Computed values

crystal & symmetry & case & functional & ΔE vs. the undeformed cell [meV per atom] & uniaxial tensile stress (negative in compression) [GPa] \\
\hline
wurtzite SiGe & P63mc & -4.5% uniaxial strain along [11-20] & GGA-PBE & 22.21 & -7.213 \\